Calculated properties

amorphous InGaZnO4 quenched at 270 K/ps, O atom (bonded to 2 In and 1 Ga; 3.90 Å from the defect) at an O vacancy (charge +2; the missing O was bonded to 2 In and 2 Zn; nearest metals In at 2.4 Å, Zn at 2.4 Å, In at 2.4 Å, Zn at 2.5 Å and Zn at 3.2 Å) by LAK on r2SCAN geometries (remark: such values missed their lab check; a learned potential made the glass) → quadrupole coupling C_Q of ¹⁷O 5.16 MHz